Calculations on α-MgH2 (P42/mnm) (at 4.5 GPa) with GGA-PBEsol yield a lowest optical-branch frequency at the BZ center (negative for an imaginary mode) of 65.90 cm⁻¹. Calculations on MgHgSe2 (I-42d) (-1% uniaxial strain along [001]) with HSE yield a lowest optical-branch frequency at the BZ center (negative for an imaginary mode) of 32.78 cm⁻¹. Calculations on GeSi₂ (Imma, orthorhombic) (uniaxially strained by -1% along [010]) with r2SCAN0 yield a calculated energy band gap of 1.67 eV. With GGA-PBEsol, we obtain for thortveitite-type Sc₂Ge₂O₇ (C2/m, monoclinic) an incompressibility of 150 GPa. Calculations on CaNi₂PdZn₂ (P-3m1, trigonal) with HSE yield an elastic tensor component C33 of 87.67 GPa, an elastic tensor component C44 of 22.87 GPa, an isotropic Poisson ratio (VRH) of 0.314, a polycrystalline longitudinal sound velocity of 4.293 km/s, a transverse sound velocity v_t of the polycrystalline aggregate of 2.237 km/s and a Θ_D (elastic) of 294.2 K. Calculations on ScZrP₂ (R-3m, rhombohedral) with HSE yield a volume of 18.3 Å^3/atom. With PBEsol+U+SOC, we obtain for CdHg₃STe₃ (R3m, rhombohedral) a lowest optical-branch frequency at the BZ center (negative for an imaginary mode) of 16.92 cm⁻¹. With GGA-PBEsol, we obtain for ScAl₃O₆ (P-6m2, hexagonal) a calculated energy band gap of 2.67 eV.